{"compound": "SnZnCdO4", "space_group": "Imma", "system": "-1.6% biaxial strain parallel to (010)", "method": "DFT-PBEsol", "longest distance from O to its first shell of neighbours [Å]": 2.292, "strain normal to the (010) plane [%]": 1.379}
{"compound": "MoW2O9", "space_group": "Cmmm", "system": "uniaxial strain ε = +1.5% along [001]", "method": "DFT-PBEsol", "longest distance from O to its first shell of neighbours [Å]": 1.930, "mean transverse strain [%]": -0.101}
{"compound": "AlGa2InO6", "space_group": "Cm", "system": "uniaxial strain ε = +2% along [010]", "method": "DFT-PBEsol", "longest distance from O to its first shell of neighbours [Å]": 2.203, "mean transverse strain [%]": -0.548}
{"compound": "NbZr2O6", "space_group": "Immm", "system": "-2.4% biaxial strain in the (001) plane", "method": "DFT-PBE", "longest distance from O to its first shell of neighbours [Å]": 2.531, "strain normal to the (001) plane [%]": 2.334}
{"compound": "NaH2OCl", "space_group": "Cmcm", "system": "4.5 GPa", "method": "DFT-PBEsol", "longest distance from O to its first shell of neighbours [Å]": 0.995, "change in volume [%]": -13.38}
{"compound": "GaAlIn2O6", "space_group": "Cm", "system": "+0.75% biaxial strain parallel to (001)", "method": "DFT-PBEsol", "longest distance from O to its first shell of neighbours [Å]": 1.873, "strain normal to the (001) plane [%]": -0.497}
{"compound": "LuNbO4", "space_group": "P2/c", "system": "+0.75% biaxial strain in the (001) plane", "method": "DFT-r2SCAN", "longest distance from O to its first shell of neighbours [Å]": 1.965, "strain normal to the (001) plane [%]": -0.551}
{"compound": "ordered Zr0.75Ti0.25O2", "space_group": "Amm2", "system": "uniaxial strain ε = -1% along [100]", "method": "DFT-PBE", "longest distance from O to its first shell of neighbours [Å]": 2.097, "mean transverse strain [%]": 0.392}